{"formula": "isolated slab with 6 metal-atom layers built from bulk P21/c HfO2 in the (111) orientation", "case": "no adsorbates", "xc": "one-shot HSE06 on r2SCAN+rVV10 orbitals and geometries", "remark": "not checked against measurements; the k-mesh can miss a band edge", "two-surface average ionization energy (IE) [eV]": 7.93, "average electron affinity (EA) of the top and bottom surfaces [eV]": 2.24, "calculated band gap (counting any surface states) [eV]": 5.7}
{"formula": "isolated slab with 6 metal-atom layers built from bulk P21/c Hf0.5Zr0.5O2 in the (001) orientation", "case": "strained -1.5% along both in-plane axes, Hf and Zr on alternating atomic planes, nothing adsorbed", "xc": "HSE06 on r2SCAN+rVV10 geometries", "remark": "this method missed its lab check; the k-mesh can miss a band edge", "bulk-based ionization potential (IP) of the surface with higher E_vac [eV]": 8.60, "E_vac − E_VBM(bulk) on the side with the lower vacuum level [eV]": 8.49}
{"formula": "isolated slab with 5 metal-atom layers built from bulk P21/c ZrO2 in the (111) orientation", "case": "under +3% biaxial strain, clean surfaces", "xc": "r2SCAN+rVV10", "remark": "not checked against measurements; the k-mesh can miss a band edge", "two-surface average ionization energy (IE) [eV]": 7.02, "average electron affinity (EA) of the top and bottom surfaces [eV]": 2.83, "calculated band gap (counting any surface states) [eV]": 4.2}
{"formula": "free-standing (001) nanosheet of β-Ga2O3 (C2/m) containing 6 layers of cations", "case": "indices referred to a 12.2 × 3.0 × 5.8 Å cell, in-plane lattice parameters optimized, as-cut areas used, clean surfaces", "xc": "one-shot HSE06 on r2SCAN+rVV10 orbitals and geometries", "remark": "not checked against measurements; the k-mesh can miss a band edge", "two-surface average ionization energy (IE) [eV]": 9.26, "average electron affinity (EA) of the top and bottom surfaces [eV]": 6.17, "calculated band gap (counting any surface states) [eV]": 3.1}
{"formula": "wurtzite AlN (10-10) slab model (space group P63mc, 8 cation layers, no substrate)", "case": "no adsorbates", "xc": "r2SCAN+rVV10", "remark": "the same calculation in HSE06 missed its lab check; the k-mesh can miss a band edge", "bulk-referenced ionization potential (average of the two surfaces) [eV]": 6.25}
{"formula": "free-standing TiO2(100) thin film (rutile, P42/mnm, 6 cation layers)", "case": "2×2 supercell, 1 H2O adsorbed on each surface per 54 Å² cell", "xc": "r2SCAN+rVV10", "remark": "not checked against measurements; sensitive to the arrangement of H; the k-mesh can miss a band edge", "two-surface average ionization energy (IE) [eV]": 7.59, "average electron affinity (EA) of the top and bottom surfaces [eV]": 5.04, "calculated band gap (counting any surface states) [eV]": 2.5}
{"formula": "wurtzite ZnO (11-20) slab model (space group P63mc, 10 cation layers, no substrate)", "case": "under -2% biaxial strain, clean surfaces", "xc": "one-shot HSE06 on r2SCAN+rVV10 orbitals and geometries", "remark": "not checked against measurements; the k-mesh can miss a band edge", "two-surface average ionization energy (IE) [eV]": 7.26, "average electron affinity (EA) of the top and bottom surfaces [eV]": 4.46, "calculated band gap (counting any surface states) [eV]": 2.8}
{"formula": "6-cation-layer free-standing (001) slab of C2/m θ-Al2O3", "case": "Miller indices referred to a 11.8 × 2.9 × 5.6 Å cell, 2×1 surface cell, 2 NH3 adsorbed per 34 Å² cell on each surface", "xc": "one-shot HSE06 on r2SCAN+rVV10 orbitals and geometries", "remark": "not checked against measurements; sensitive to the arrangement of H; the k-mesh can miss a band edge", "two-surface average ionization energy (IE) [eV]": 6.00, "average electron affinity (EA) of the top and bottom surfaces [eV]": 0.72, "calculated band gap (counting any surface states) [eV]": 5.3}
{"formula": "unsupported orthorhombic GeO2(100) film (α-PbO2 type, Pbcn, 5 cation layers)", "case": "indexed with a = 4.3 Å, b = 5.3 Å, c = 4.8 Å, no adsorbates", "xc": "r2SCAN+rVV10", "remark": "not checked against measurements; the k-mesh can miss a band edge", "two-surface average ionization energy (IE) [eV]": 8.77, "average electron affinity (EA) of the top and bottom surfaces [eV]": 6.35, "calculated band gap (counting any surface states) [eV]": 2.4}
{"formula": "free-standing SnO2(100) thin film (rutile, P42/mnm, 6 cation layers)", "case": "under -2% biaxial strain, clean surfaces", "xc": "one-shot HSE06 on r2SCAN+rVV10 orbitals and geometries", "remark": "this method missed its lab check; the k-mesh can miss a band edge", "bulk-referenced ionization potential (average of the two surfaces) [eV]": 9.38}
{"formula": "isolated slab with 6 metal-atom layers built from bulk P21/c HfO2 in the (001) orientation", "case": "2×1 cell, bare, doped with 1 Al for Hf and 1 interstitial H per 53 Å² cell, dopants in the middle layers", "xc": "r2SCAN+rVV10", "remark": "not checked against measurements; the k-mesh can miss a band edge", "E_vac − E_VBM at the surface with the higher E_vac [eV]": 7.41, "ionisation potential referenced to the lower of the two faces' vacuum levels [eV]": 7.36, "electron affinity of the surface with the higher vacuum level [eV]": 3.22, "electron affinity of the surface with the lower vacuum level [eV]": 3.17, "calculated band gap (counting any surface states) [eV]": 4.2}
{"formula": "isolated slab with 6 metal-atom layers built from bulk P21/c Hf0.5Zr0.5O2 in the (-111) orientation", "case": "Hf and Zr in alternate planes, bare, doped with 1 Si for Hf per 44 Å² cell, dopants in the middle layers", "xc": "r2SCAN+rVV10", "remark": "not checked against measurements; the k-mesh can miss a band edge", "E_vac − E_VBM at the surface with the higher E_vac [eV]": 6.84, "ionisation potential referenced to the lower of the two faces' vacuum levels [eV]": 6.39, "electron affinity of the surface with the higher vacuum level [eV]": 3.25, "electron affinity of the surface with the lower vacuum level [eV]": 2.79, "calculated band gap (counting any surface states) [eV]": 3.6}
{"formula": "isolated slab with 6 metal-atom layers built from bulk P21/c HfO2 in the (-111) orientation", "case": "bare, doped with 1 La for Hf and 1 F for O per 44 Å² cell, dopants in the outermost cation layer", "xc": "one-shot HSE06 on r2SCAN+rVV10 orbitals and geometries", "remark": "not checked against measurements; the k-mesh can miss a band edge", "IE (dopant-side face) [eV]": 6.61, "IP (far surface) [eV]": 7.60, "electron affinity (E_vac − EC), near-dopant face [eV]": 1.22, "χ (surface far from the dopants) [eV]": 2.22, "calculated band gap (counting any surface states) [eV]": 5.4}